First-principles data

When Ti2TaMo2(11-26) surface (space group R-3m) is calculated with r2SCAN, the E_vac − EF is 3.8 eV.
We ran r2SCAN on the (11-20) surface of Ti3Ni4Zn (space group R-3m) (no spin) and found that its E_vac − EF is 4.2 eV.
When Mn2Co3Al(110) surface (space group Cmmm) is calculated with RPBE, the E_vac − EF is 4.1 eV.
When Co5Ga(11-2) surface (space group C2/m) is calculated with r2SCAN, the E_vac − EF is 4.9 eV.
We ran r2SCAN on the (116) surface of DyCo2Ge2 (space group I4/mmm) and found that its E_vac − EF is 4.2 eV.
When Co4Pd3(001) surface (space group I4/mmm) is calculated with r2SCAN, the E_vac − EF is 4.8 eV.
When the (103) surface of Sc3As2S (space group Immm) is calculated with PBEsol, the E_vac − EF is 3.6 eV.
We ran r2SCAN on SrAuCd(100) surface (space group Pnma) and found that its E_vac − EF is 2.6 eV.
When ZrPt(131) surface (space group Cmcm) is calculated with r2SCAN+rVV10, the E_vac − EF is 3.9 eV.
We ran PBEsol on the (111) surface of Hf2CuSi4 (space group Cmcm) and found that its E_vac − EF is 4.3 eV.
When Zr3NbO(111) surface (space group Pm-3m) is calculated with r2SCAN, the E_vac − EF is 4.2 eV.
We ran r2SCAN on the (100) surface of Er2Zr3Sn4 (space group P21/c) and found that its E_vac − EF is 4.6 eV.
We ran r2SCAN on the (001) surface of Y5Au2Si2 (space group Cmce) and found that its E_vac − EF is 3.0 eV.
When MnFeGa(001) surface (space group Pnma) is calculated with r2SCAN, the E_vac − EF is 4.2 eV.
When Zr2Ni6Cu(001) surface (space group C2/m) (NSP calculation) is calculated with r2SCAN, the E_vac − EF is 4.8 eV.
We ran r2SCAN on antiperovskite La3AlN(110) surface and found that its E_vac − EF is 2.1 eV.